La4PS3 (space group I4/mmm) | LDA (remark: doubtful: it includes the strain energy of another functional's geometry) | formation enthalpy -2.16 eV/atom
V₄Mn₅Ti₃Zr₄ (space group I4mm, tetragonal) | MACE-MPA-0 (machine-learned potential) | formation enthalpy 0.00 eV/atom
ZnNi₃Sc₂ (space group P6₃/mmc, hexagonal) | optB88-vdW (remark: doubtful: it includes the strain energy of another functional's geometry) | formation enthalpy -0.55 eV/atom
AgAu₃Ca₂ (space group Fmmm, orthorhombic) | PET-OMat-S (machine-learned potential) | formation enthalpy -0.62 eV/atom
NiPd₄ (space group I4/mmm, tetragonal) | SevenNet-0 (machine-learned potential) | formation enthalpy 0.01 eV/atom
AlBa₃N₃ (space group P6₃/m, hexagonal) | PET-OMat-S (machine-learned potential) | formation enthalpy -0.71 eV/atom
Al₄AuCuSc₆ (space group I4/mmm, tetragonal) | HSE06 | formation enthalpy -0.53 eV/atom
PbCdSn2Te4 (space group C2/m) | r2SCAN+rVV10 | formation enthalpy -0.35 eV/atom
RhIrBaP₂ (space group I4̄m2, tetragonal) | HSE06 (remark: doubtful: it includes the strain energy of another functional's geometry) | formation enthalpy -1.08 eV/atom
CaSr₅ (space group P4/mmm, tetragonal) | HSE06 (remark: doubtful: it includes the strain energy of another functional's geometry) | formation enthalpy 0.02 eV/atom
IrBiSe (space group P213) | PET-MAD-S 1.6 (machine-learned potential) | formation enthalpy -0.32 eV/atom
Cd₄S₃Se (space group Pmmm, orthorhombic) | r2SCAN+D4 | formation enthalpy -0.74 eV/atom
MgZn2-type Os₂Ce | r²SCAN | formation enthalpy -0.24 eV/atom
YMn3Ga4O12 (space group Im-3) | r2SCAN+rVV10 (remark: not the ground state) | formation enthalpy -2.36 eV/atom
CuAg₂ (space group Fmmm, orthorhombic) | HSE06 (remark: doubtful: it includes the strain energy of another functional's geometry) | formation enthalpy 0.05 eV/atom
Sn₃PbSe₄ (space group Cmmm, orthorhombic) | SG4 | formation enthalpy -0.48 eV/atom
AlGa₂As₃ (space group C2, monoclinic) | vdW-DF3-opt2 (remark: doubtful: it includes the strain energy of another functional's geometry) | formation enthalpy -0.37 eV/atom
Rh₅IrV₂ (space group Amm2, orthorhombic) | PBEsol | formation enthalpy -0.43 eV/atom
HfZrSn2Se8 (space group P-1) | rMS-RPBEl (remark: doubtful: it includes the strain energy of another functional's geometry) | formation enthalpy -0.73 eV/atom
Ga₃CuIr₄ (space group I4/mmm, tetragonal) | PBEsol | formation enthalpy -0.30 eV/atom
Ta₅Te₄ (space group I4/m, tetragonal) | PBEsol | formation enthalpy -0.19 eV/atom
Sn₄Co (space group Ccce, orthorhombic) | r²SCAN | formation enthalpy 0.08 eV/atom
SbAs₂Se₆ (space group C2/c, monoclinic) | r²SCAN (remark: doubtful: it includes the strain energy of another functional's geometry) | formation enthalpy -0.02 eV/atom
VRu2Zn (space group P4/mmm) | vdW-DF3-opt1 (remark: doubtful: it includes the strain energy of another functional's geometry) | formation enthalpy -0.23 eV/atom
Ba2Ca4AlPb (space group P-1) | PBEsol | formation enthalpy -0.25 eV/atom
HfZrTiNi4As3P (space group Pm) | BEEF-vdW (remark: doubtful: it includes the strain energy of another functional's geometry) | formation enthalpy -0.76 eV/atom
Pb₁₁SnAg₂Ni₆ (space group Pm, monoclinic) | HSE06 | formation enthalpy 0.06 eV/atom
SnGe3 (space group Cmcm) | vdW-DF3-opt1 (remark: doubtful: it includes the strain energy of another functional's geometry) | formation enthalpy 0.03 eV/atom
Ag₃PtMg₂O₆ (space group C2/m, monoclinic) | r²SCAN | formation enthalpy -1.29 eV/atom
Ag₄TeO₄S (space group P2₁3, cubic) | PBEsol | formation enthalpy -0.67 eV/atom
NbTiSi₄ (space group F222, orthorhombic) | PET-OMAD-S (machine-learned potential) | formation enthalpy -0.67 eV/atom
PtTa (space group P4/mmm, tetragonal) | PBEsol | formation enthalpy -0.67 eV/atom